First-principles data

MACE-MPA-0 (machine-learned potential) predicts that VIrCo (space group P63/mmc, hexagonal) (under biaxial strain of -1.5% in the (0001) plane) has an E_strain of 9.911 meV atom⁻¹ and a half-trace of the in-plane stress tensor (compression negative) of -8.699 GPa. DFT-r2SCAN gives GaAl3N3As (space group P3m1, trigonal) (under biaxial strain of -2.4% in the (0001) plane) (remark: doubtful) an E_strain of 12.06 meV atom⁻¹.